{"formula": "Nb2CN", "sg": "C2/m", "xc": "DFT (PBE)", "minimum distance between any two atoms [Å]": 2.152}